When the (103) face of tetragonal Ag3InGa2S6 (space group #82) is calculated with HSE06, as a correction to r2SCAN+rVV10, the HSE06 ionization potential is 6.37 eV and the hybrid-functional (HSE06) electron affinity at the most stable facet is 4.32 eV.